First-principles data

## Y2O2IBr [C2/m]
HSE06+D3(BJ) results
calculated band gap: 3.52 eV